Relaxed structures from a DFT study of In on Ga's site at the perfect basal screw dislocation in GaN (P63mc)

They can include metastable forms and reference structures, such as a clean host or a free molecule. Learned potentials proposed many of the starting structures, and made any amorphous part.

The defect in the perfect supercell (Ga287InN288, charge -2), relaxed in r2SCAN:
576
Lattice="16.5425 -15.5511 0 16.5425 15.5511 0 0 0 12.7345" pbc="T T T"
N 18.382 -13.447 0
Ga 14.704 -12.963 0
N 14.705 -11.008 0
N 20.232 -10.981 0
Ga 12.865 -10.372 0
Ga 18.381 -10.37 0
N 12.866 -8.418 0
N 18.381 -8.414 0
N 23.895 -8.418 0
Ga 9.191 -7.782 0
Ga 14.702 -7.774 0
Ga 20.219 -7.778 0
N 9.193 -5.829 0
N 14.704 -5.823 0
N 20.219 -5.825 0
N 25.732 -5.828 0
Ga 7.355 -5.192 0
Ga 12.866 -5.187 0
Ga 18.381 -5.187 0
Ga 23.895 -5.187 0
N 7.356 -3.238 0
N 12.868 -3.235 0
N 18.381 -3.234 0
N 23.893 -3.235 0
N 29.404 -3.238 0
Ga 3.709 -2.63 0
Ga 9.195 -2.598 0
Ga 14.706 -2.597 0
Ga 20.218 -2.596 0
Ga 25.731 -2.597 0
N 3.835 -0.699 0
N 9.202 -0.645 0
N 14.707 -0.644 0
N 20.218 -0.643 0
N 25.729 -0.644 0
N 31.244 -0.646 0
In 1.841 -0.013 -0.001
Ga 7.365 -0.008 0
Ga 12.87 -0.005 0
Ga 18.381 -0.005 0
Ga 23.892 -0.005 0
Ga 29.403 -0.007 0
N 7.356 1.947 0
N 12.868 1.948 0
N 18.381 1.948 0
N 23.893 1.948 0
N 29.408 1.947 0
Ga 3.698 2.625 0
Ga 9.194 2.586 0
Ga 14.706 2.586 0
Ga 20.218 2.586 0
Ga 25.731 2.586 0
N 9.192 4.539 0
N 14.705 4.539 0
N 20.218 4.539 0
N 25.733 4.539 0
Ga 7.354 5.18 0
Ga 12.866 5.176 0
Ga 18.381 5.177 0
Ga 23.895 5.176 0
N 12.864 7.128 0
N 18.381 7.13 0
N 23.897 7.128 0
Ga 9.191 7.77 0
Ga 14.702 7.763 0
Ga 20.218 7.769 0
N 14.699 9.714 0
N 20.219 9.724 0
Ga 12.864 10.36 0
Ga 18.381 10.367 0
N 18.382 12.334 0
Ga 14.701 12.948 0
N 15.622 -13.602 1.594
Ga 17.451 -12.927 1.609
N 11.947 -11.011 1.592
N 17.455 -10.981 1.603
Ga 15.616 -10.36 1.594
Ga 21.144 -10.36 1.597
N 10.11 -8.42 1.592
N 15.62 -8.41 1.592
N 21.14 -8.41 1.595
Ga 11.947 -7.78 1.592
Ga 17.462 -7.778 1.592
Ga 22.978 -7.777 1.592
N 6.439 -5.834 1.593
N 11.949 -5.827 1.592
N 17.462 -5.824 1.592
N 22.976 -5.825 1.592
Ga 10.111 -5.19 1.592
Ga 15.624 -5.187 1.592
Ga 21.138 -5.187 1.592
Ga 26.651 -5.19 1.592
N 4.607 -3.253 1.603
N 10.113 -3.237 1.592
N 15.624 -3.234 1.592
N 21.137 -3.234 1.592
N 26.648 -3.237 1.592
Ga 6.443 -2.601 1.596
Ga 11.95 -2.597 1.592
Ga 17.462 -2.596 1.592
Ga 22.974 -2.597 1.592
Ga 28.486 -2.599 1.592
N 6.469 -0.648 1.605
N 11.953 -0.644 1.592
N 17.462 -0.643 1.592
N 22.974 -0.644 1.592
N 28.484 -0.645 1.592
Ga 4.639 -0.008 1.607
Ga 10.116 -0.006 1.593
Ga 15.625 -0.005 1.592
Ga 21.136 -0.005 1.592
Ga 26.647 -0.006 1.591
Ga 32.13 -0.008 1.618
N 4.6 1.949 1.591
N 10.112 1.947 1.592
N 15.624 1.948 1.592
N 21.137 1.948 1.592
N 26.65 1.947 1.592
Ga 6.44 2.588 1.594
Ga 11.949 2.586 1.592
Ga 17.462 2.586 1.592
Ga 22.975 2.586 1.592
Ga 28.488 2.586 1.591
N 6.436 4.542 1.593
N 11.948 4.538 1.592
N 17.462 4.539 1.592
N 22.976 4.539 1.592
Ga 10.11 5.178 1.592
Ga 15.624 5.177 1.592
Ga 21.138 5.177 1.591
Ga 26.651 5.178 1.592
N 10.109 7.131 1.592
N 15.624 7.13 1.592
N 21.139 7.13 1.591
Ga 11.947 7.768 1.592
Ga 17.462 7.769 1.591
Ga 22.978 7.766 1.592
N 11.945 9.721 1.592
N 17.461 9.724 1.591
Ga 15.616 10.35 1.593
Ga 21.143 10.35 1.597
N 15.607 12.298 1.594
Ga 17.445 12.921 1.618
N 0.84 -0.699 1.722
N 18.379 -13.602 3.184
Ga 14.699 -12.963 3.186
N 14.702 -11.009 3.185
N 20.219 -11.008 3.183
Ga 12.864 -10.372 3.185
Ga 18.382 -10.36 3.19
N 12.866 -8.419 3.184
N 18.382 -8.41 3.186
N 23.895 -8.418 3.184
Ga 9.191 -7.782 3.184
Ga 14.703 -7.777 3.185
Ga 20.22 -7.774 3.186
N 9.193 -5.829 3.185
N 14.705 -5.824 3.185
N 20.219 -5.822 3.185
N 25.732 -5.828 3.184
Ga 7.356 -5.192 3.185
Ga 12.867 -5.188 3.184
Ga 18.38 -5.187 3.184
Ga 23.894 -5.188 3.184
N 7.36 -3.24 3.187
N 12.868 -3.235 3.184
N 18.38 -3.234 3.183
N 23.892 -3.235 3.184
N 29.401 -3.24 3.185
Ga 3.678 -2.603 3.184
Ga 9.196 -2.599 3.186
Ga 14.706 -2.596 3.184
Ga 20.218 -2.597 3.183
Ga 25.73 -2.597 3.184
N 3.677 -0.646 3.182
N 9.205 -0.646 3.189
N 14.707 -0.644 3.184
N 20.218 -0.644 3.183
N 25.728 -0.644 3.184
N 31.216 -0.648 3.203
Ga 1.832 -0.008 3.22
Ga 7.371 -0.005 3.193
Ga 12.87 -0.005 3.184
Ga 18.381 -0.005 3.183
Ga 23.892 -0.005 3.183
Ga 29.39 -0.005 3.191
N 7.357 1.949 3.186
N 12.868 1.948 3.184
N 18.381 1.948 3.183
N 23.893 1.948 3.183
N 29.403 1.949 3.185
Ga 3.676 2.588 3.182
Ga 9.195 2.587 3.185
Ga 14.706 2.586 3.184
Ga 20.218 2.586 3.183
Ga 25.731 2.586 3.183
N 9.193 4.54 3.184
N 14.705 4.538 3.184
N 20.219 4.539 3.184
N 25.732 4.539 3.184
Ga 7.355 5.179 3.185
Ga 12.867 5.177 3.184
Ga 18.38 5.176 3.183
Ga 23.895 5.177 3.184
N 12.865 7.129 3.184
N 18.38 7.129 3.183
N 23.896 7.129 3.184
Ga 9.191 7.77 3.184
Ga 14.703 7.765 3.185
Ga 20.22 7.763 3.185
N 14.701 9.717 3.187
N 20.221 9.714 3.187
Ga 18.384 10.349 3.189
Ga 12.863 10.359 3.185
N 18.387 12.297 3.195
Ga 14.695 12.95 3.187
N 15.622 -13.604 4.776
Ga 17.46 -12.962 4.778
N 11.945 -11.011 4.777
N 17.461 -11.008 4.777
Ga 15.622 -10.371 4.776
Ga 21.139 -10.371 4.776
N 10.11 -8.42 4.776
N 15.623 -8.417 4.775
N 21.138 -8.418 4.776
Ga 11.947 -7.781 4.776
Ga 17.461 -7.776 4.777
Ga 22.976 -7.78 4.776
N 6.435 -5.83 4.776
N 11.949 -5.828 4.776
N 17.462 -5.824 4.776
N 22.975 -5.827 4.776
Ga 10.111 -5.19 4.776
Ga 15.624 -5.187 4.776
Ga 21.138 -5.187 4.776
Ga 26.65 -5.19 4.776
N 4.599 -3.238 4.777
N 10.114 -3.237 4.777
N 15.625 -3.234 4.775
N 21.136 -3.234 4.776
N 26.647 -3.237 4.776
Ga 6.437 -2.599 4.776
Ga 11.951 -2.597 4.776
Ga 17.462 -2.596 4.775
Ga 22.974 -2.597 4.775
Ga 28.484 -2.599 4.777
N 0.912 -0.649 4.798
N 6.439 -0.645 4.777
N 11.954 -0.644 4.777
N 17.463 -0.643 4.775
N 22.973 -0.644 4.775
N 28.475 -0.646 4.781
Ga 4.6 -0.007 4.776
Ga 10.118 -0.005 4.779
Ga 15.626 -0.005 4.775
Ga 21.136 -0.005 4.775
Ga 26.642 -0.006 4.778
Ga 32.159 -0.009 4.78
N 4.596 1.947 4.774
N 10.113 1.948 4.776
N 15.625 1.947 4.775
N 21.137 1.948 4.775
N 26.648 1.948 4.776
Ga 6.435 2.587 4.776
Ga 11.95 2.586 4.776
Ga 17.462 2.585 4.775
Ga 22.974 2.586 4.775
Ga 28.485 2.587 4.777
N 6.434 4.54 4.776
N 11.948 4.539 4.776
N 17.462 4.538 4.775
N 22.976 4.538 4.776
Ga 10.111 5.178 4.776
Ga 15.624 5.176 4.776
Ga 21.138 5.175 4.776
Ga 26.65 5.178 4.776
N 10.109 7.131 4.776
N 15.623 7.128 4.776
N 21.139 7.127 4.776
Ga 11.947 7.769 4.776
Ga 17.461 7.764 4.776
Ga 22.976 7.768 4.776
N 11.945 9.721 4.776
N 17.459 9.716 4.778
Ga 15.622 10.358 4.776
Ga 21.14 10.359 4.777
N 15.622 12.312 4.776
Ga 17.461 12.949 4.78
N 18.382 -13.601 6.367
Ga 14.702 -12.965 6.367
N 14.703 -11.011 6.367
N 20.219 -11.01 6.367
Ga 12.865 -10.372 6.367
Ga 18.381 -10.37 6.367
N 12.867 -8.419 6.367
N 18.381 -8.417 6.367
N 23.895 -8.419 6.367
Ga 9.19 -7.782 6.367
Ga 14.704 -7.779 6.367
Ga 20.219 -7.779 6.367
N 9.192 -5.829 6.367
N 14.705 -5.827 6.367
N 20.219 -5.826 6.367
N 25.731 -5.829 6.367
Ga 7.354 -5.19 6.367
Ga 12.868 -5.189 6.367
Ga 18.381 -5.186 6.367
Ga 23.893 -5.189 6.367
N 7.356 -3.237 6.367
N 12.87 -3.236 6.367
N 18.381 -3.234 6.367
N 23.891 -3.236 6.367
N 29.405 -3.238 6.367
Ga 3.677 -2.6 6.367
Ga 9.194 -2.598 6.367
Ga 14.707 -2.596 6.367
Ga 20.218 -2.596 6.367
Ga 25.728 -2.598 6.367
N 3.679 -0.645 6.367
N 9.195 -0.645 6.367
N 14.709 -0.644 6.367
N 20.218 -0.643 6.367
N 25.723 -0.645 6.367
N 31.237 -0.647 6.367
Ga 1.84 -0.004 6.367
Ga 7.357 -0.006 6.367
Ga 12.872 -0.005 6.367
Ga 18.381 -0.005 6.367
Ga 23.889 -0.005 6.367
Ga 29.4 -0.007 6.367
N 7.354 1.948 6.367
N 12.869 1.948 6.367
N 18.381 1.947 6.367
N 23.892 1.948 6.367
N 29.406 1.947 6.367
Ga 3.678 2.587 6.367
Ga 9.192 2.587 6.367
Ga 14.706 2.586 6.367
Ga 20.218 2.585 6.367
Ga 25.729 2.587 6.367
N 9.191 4.54 6.367
N 14.705 4.538 6.367
N 20.219 4.537 6.367
N 25.731 4.539 6.367
Ga 7.353 5.179 6.367
Ga 12.867 5.177 6.367
Ga 18.381 5.175 6.367
Ga 23.894 5.177 6.367
N 12.866 7.13 6.367
N 18.382 7.127 6.367
N 23.895 7.13 6.367
Ga 9.19 7.77 6.367
Ga 14.704 7.768 6.367
Ga 20.219 7.767 6.367
N 14.703 9.721 6.367
N 20.22 9.72 6.367
Ga 12.865 10.36 6.367
Ga 18.381 10.356 6.367
N 18.383 12.308 6.367
Ga 14.701 12.952 6.367
N 0.912 -0.649 7.936
N 15.622 -13.604 7.959
Ga 17.46 -12.962 7.957
N 11.945 -11.011 7.959
N 17.461 -11.008 7.958
Ga 15.622 -10.371 7.959
Ga 21.139 -10.371 7.959
N 10.11 -8.42 7.959
N 15.623 -8.417 7.959
N 21.138 -8.418 7.958
Ga 11.947 -7.781 7.959
Ga 17.461 -7.776 7.958
Ga 22.976 -7.78 7.959
N 6.435 -5.83 7.959
N 11.949 -5.828 7.959
N 17.462 -5.824 7.959
N 22.975 -5.827 7.959
Ga 10.111 -5.19 7.959
Ga 15.624 -5.187 7.959
Ga 21.138 -5.187 7.959
Ga 26.65 -5.19 7.959
N 4.599 -3.238 7.957
N 10.114 -3.237 7.957
N 15.625 -3.234 7.959
N 21.136 -3.234 7.959
N 26.647 -3.237 7.958
Ga 6.437 -2.599 7.958
Ga 11.951 -2.597 7.958
Ga 17.462 -2.596 7.959
Ga 22.974 -2.597 7.959
Ga 28.484 -2.599 7.957
N 6.439 -0.645 7.958
N 11.954 -0.644 7.958
N 17.463 -0.643 7.96
N 22.973 -0.644 7.96
N 28.475 -0.646 7.954
Ga 4.6 -0.007 7.958
Ga 10.118 -0.005 7.956
Ga 15.626 -0.005 7.96
Ga 21.136 -0.005 7.96
Ga 26.642 -0.006 7.957
Ga 32.159 -0.009 7.955
N 4.596 1.947 7.96
N 10.113 1.948 7.958
N 15.625 1.947 7.959
N 21.137 1.948 7.959
N 26.648 1.948 7.958
Ga 6.435 2.587 7.959
Ga 11.95 2.586 7.958
Ga 17.462 2.585 7.959
Ga 22.974 2.586 7.959
Ga 28.485 2.587 7.958
N 6.434 4.54 7.959
N 11.948 4.539 7.959
N 17.462 4.538 7.959
N 22.976 4.538 7.959
Ga 10.111 5.178 7.958
Ga 15.624 5.176 7.959
Ga 21.138 5.175 7.959
Ga 26.65 5.178 7.959
N 10.109 7.131 7.959
N 15.623 7.128 7.958
N 21.139 7.127 7.958
Ga 11.947 7.769 7.959
Ga 17.461 7.764 7.958
Ga 22.976 7.768 7.959
N 11.945 9.721 7.958
N 17.459 9.716 7.957
Ga 15.622 10.358 7.959
Ga 21.14 10.359 7.958
N 15.622 12.312 7.958
Ga 17.461 12.949 7.954
Ga 14.699 -12.963 9.548
N 14.702 -11.009 9.55
Ga 18.382 -10.36 9.545
N 18.382 -8.41 9.548
Ga 14.703 -7.777 9.549
Ga 20.22 -7.774 9.549
Ga 7.356 -5.192 9.55
N 7.36 -3.24 9.547
N 29.401 -3.24 9.549
Ga 9.196 -2.599 9.549
N 9.205 -0.646 9.546
N 31.216 -0.648 9.532
Ga 1.832 -0.008 9.514
Ga 7.371 -0.005 9.541
Ga 29.39 -0.005 9.543
N 7.357 1.949 9.548
N 29.403 1.949 9.549
Ga 9.195 2.587 9.55
Ga 7.355 5.179 9.55
Ga 14.703 7.765 9.549
Ga 20.22 7.763 9.549
N 14.701 9.717 9.548
N 20.221 9.713 9.548
Ga 18.384 10.349 9.546
N 18.387 12.297 9.538
Ga 14.695 12.95 9.547
N 18.379 -13.602 9.55
N 20.219 -11.008 9.552
Ga 12.864 -10.372 9.55
N 12.866 -8.419 9.55
N 23.895 -8.418 9.55
Ga 9.191 -7.782 9.551
N 9.193 -5.829 9.551
N 14.705 -5.824 9.55
N 20.219 -5.823 9.55
N 25.732 -5.828 9.551
Ga 12.867 -5.188 9.551
Ga 18.38 -5.187 9.551
Ga 23.894 -5.188 9.551
N 12.868 -3.235 9.551
N 18.38 -3.234 9.551
N 23.892 -3.235 9.551
Ga 3.678 -2.603 9.55
Ga 14.706 -2.596 9.551
Ga 20.218 -2.597 9.551
Ga 25.73 -2.597 9.551
N 3.677 -0.646 9.553
N 14.707 -0.644 9.551
N 20.218 -0.644 9.552
N 25.728 -0.644 9.552
Ga 12.87 -0.005 9.55
Ga 18.381 -0.005 9.551
Ga 23.892 -0.005 9.551
N 12.868 1.948 9.55
N 18.381 1.948 9.551
N 23.893 1.948 9.551
Ga 3.676 2.588 9.552
Ga 14.706 2.586 9.551
Ga 20.218 2.586 9.551
Ga 25.731 2.586 9.551
N 9.193 4.54 9.55
N 14.705 4.538 9.551
N 20.219 4.539 9.551
N 25.732 4.539 9.551
Ga 12.867 5.177 9.551
Ga 18.38 5.176 9.551
Ga 23.895 5.177 9.551
N 12.865 7.129 9.551
N 18.38 7.129 9.551
N 23.896 7.129 9.55
Ga 9.191 7.77 9.55
Ga 12.863 10.359 9.55
N 0.84 -0.7 11.011
N 15.622 -13.602 11.14
Ga 17.451 -12.926 11.125
N 11.947 -11.011 11.143
N 17.455 -10.981 11.132
Ga 15.616 -10.36 11.141
Ga 21.144 -10.36 11.138
N 10.11 -8.42 11.143
N 15.62 -8.41 11.142
N 21.14 -8.41 11.14
Ga 11.947 -7.78 11.143
Ga 17.461 -7.778 11.143
Ga 22.978 -7.777 11.142
N 6.439 -5.834 11.142
N 11.949 -5.827 11.143
N 17.462 -5.824 11.143
N 22.976 -5.825 11.143
Ga 10.111 -5.19 11.143
Ga 15.624 -5.187 11.143
Ga 21.138 -5.187 11.143
Ga 26.651 -5.19 11.143
N 4.607 -3.253 11.131
N 10.113 -3.237 11.142
N 15.624 -3.234 11.143
N 21.137 -3.234 11.143
N 26.648 -3.237 11.142
Ga 6.443 -2.601 11.138
Ga 11.95 -2.597 11.142
Ga 17.462 -2.596 11.143
Ga 22.974 -2.597 11.143
Ga 28.486 -2.599 11.142
N 6.469 -0.648 11.13
N 11.953 -0.644 11.142
N 17.462 -0.643 11.143
N 22.974 -0.644 11.143
N 28.484 -0.645 11.143
Ga 4.639 -0.008 11.127
Ga 10.116 -0.006 11.142
Ga 15.625 -0.005 11.143
Ga 21.136 -0.005 11.143
Ga 26.647 -0.006 11.143
Ga 32.13 -0.009 11.117
N 4.6 1.949 11.143
N 10.112 1.947 11.142
N 15.624 1.948 11.143
N 21.137 1.948 11.143
N 26.65 1.947 11.143
Ga 6.44 2.588 11.141
Ga 11.949 2.586 11.142
Ga 17.462 2.586 11.143
Ga 22.975 2.586 11.143
Ga 28.488 2.586 11.143
N 6.436 4.542 11.142
N 11.948 4.538 11.143
N 17.462 4.539 11.143
N 22.976 4.539 11.143
Ga 10.11 5.178 11.143
Ga 15.624 5.177 11.143
Ga 21.138 5.177 11.143
Ga 26.651 5.178 11.143
N 10.109 7.131 11.143
N 15.624 7.13 11.142
N 21.139 7.13 11.143
Ga 11.947 7.768 11.143
Ga 17.462 7.769 11.143
Ga 22.978 7.766 11.143
N 11.945 9.721 11.143
N 17.461 9.724 11.143
Ga 15.616 10.35 11.142
Ga 21.143 10.35 11.137
N 15.607 12.298 11.14
Ga 17.445 12.921 11.116
